Simulation summary

We ran HSE06+SOC on substitutional S on Ge site 7 (3 Ti, 2 Ge and 1 Si neighbors) in plane 1 of the amorphous Ti0.50(Si,Ge)0.50/Si0.5Ge0.5 contact (wide sample 3) and found that its segregation energy relative to the bulk is -2.31 eV and its ΔSBH for electrons is -0.0473 eV.

We ran PET-MAD (a learned potential, unrelaxed) on the selenium dopant replacing germanium at site 5 of atomic plane 3 (coordinated by 2 Ge and 2 Si) at the interface between Si0.5Ge0.5 and amorphous Ti0.50(Si,Ge)0.50, wide sample 7 and found that its segregation energy relative to the bulk is -0.578 eV.

We ran PET-MAD (a learned potential, unrelaxed) on Sb in a void on the film side of the a-Ti0.50Ge0.50/Ge interface (sample 1, site 1, coordinated by 3 Ti and 5 Ge) and found that its segregation energy relative to the bulk is 0.634 eV.

We ran r2SCAN (VASP, relaxed) on Sb for Si in plane 2 (site 2, with 4 Si as neighbours) at a contact of amorphous Ni0.50Si0.50 on Si, sample 4 and found that its segregation energy relative to the bulk is -0.828 eV, its ΔSBH for electrons is -0.386 eV and its ΔV (doped − undoped) is 8.08 Å3.

We ran PET-MAD (a learned potential, unrelaxed) on Se for Si in the film (site 8, with 8 Ti and 1 Si as neighbours) at a contact of amorphous Ti0.50Si0.50 on Si, sample 7 and found that its segregation energy relative to the bulk is -1.54 eV.

We ran PET-MAD (a learned potential, unrelaxed) on sample 9 of the contact of amorphous Ti0.50Si0.50 on silicon with Si replaced by In at plane 3, site 2 (4 Si neighbours) and found that its segregation energy relative to the bulk is -0.517 eV.

We ran r2SCAN (VASP, relaxed) on sample 2 of the contact of amorphous Ti0.33Si0.67 on silicon with Si replaced by Al at plane 3, site 4 (4 Si neighbours) and found that its segregation energy relative to the bulk is -0.662 eV, its ΔSBH for electrons is 0.516 eV and its ΔV (doped − undoped) is -1.05 Å3.

We ran r2SCAN (VASP, relaxed) on the tin dopant replacing silicon at film site 7, next to 7 Ti and 1 Si atoms, in sample 15 of an amorphous Ti0.50Si0.50 contact to silicon and found that its segregation energy relative to the bulk is -0.238 eV, its ΔSBH for electrons is -0.015 eV and its ΔV (doped − undoped) is 3.16 Å3.

When a-Ni0.50(Si,Ge)0.50/Si0.5Ge0.5 contact sample #4 with Si-site P (plane 2, site #4, neighbors 1 × Ni, 2 × Ge, 2 × Si) is calculated with r2SCAN (VASP, relaxed), the segregation energy relative to the bulk is -1.07 eV, the ΔSBH for electrons is -0.155 eV and the ΔV (doped − undoped) is 0.0118 Å3.

We ran HSE06+SOC on Si-site Ga at the junction of amorphous Ti0.50Si0.50 with Si (sample no. 19, layer 2, site no. 4, local environment: 1 Ti, 4 Si) and found that its segregation energy relative to the bulk is -1.07 eV and its ΔSBH for electrons is 0.349 eV.

We ran r2SCAN (our DFT code, unrelaxed) on substitutional P on Ge site 3 (4 Ti, 2 Ge and 1 Si neighbors) in the amorphous Ti0.50(Si,Ge)0.50 contact film on Si0.5Ge0.5 (sample 4) and found that its segregation energy relative to the bulk is -1.14 eV and its ΔSBH for electrons is -0.0361 eV.

When the gallium dopant replacing germanium at site 5 of atomic plane 5 (coordinated by 3 Ge and 1 Si) at the interface between Si0.5Ge0.5 and amorphous Ti0.50(Si,Ge)0.50, wide sample 3 is calculated with r2SCAN (VASP, relaxed), the segregation energy relative to the bulk is -0.236 eV, the ΔSBH for electrons is 0.341 eV and the ΔV (doped − undoped) is -0.792 Å3.

When sample 3 of the contact of amorphous Ti0.50Si0.50 on silicon with Si replaced by B at plane 3, site 1 (4 Si neighbours) is calculated with r2SCAN (our DFT code, unrelaxed), the segregation energy relative to the bulk is -1.13 eV and the ΔSBH for electrons is 0.341 eV.

We ran HSE06+SOC on In for Si in plane 3 (site 1, with 2 Ge and 2 Si as neighbours) at a contact of amorphous Ti0.50(Si,Ge)0.50 on Si0.5Ge0.5, wide sample 1 and found that its segregation energy relative to the bulk is -0.329 eV and its ΔSBH for electrons is 0.294 eV.

We ran HSE06+SOC on sample 2 of the contact of amorphous Co0.50Si0.50 on silicon with Si replaced by As at plane 3, site 3 (4 Si neighbours) and found that its segregation energy relative to the bulk is -0.86 eV and its ΔSBH for electrons is -0.748 eV.

We ran PET-MAD (a learned potential, unrelaxed) on a-Ti0.50(Si,Ge)0.50/Si0.5Ge0.5 contact sample #1 with Si-site As (plane 1, site #1, neighbors 1 × Ti, 1 × Ge, 3 × Si) and found that its segregation energy relative to the bulk is -0.145 eV.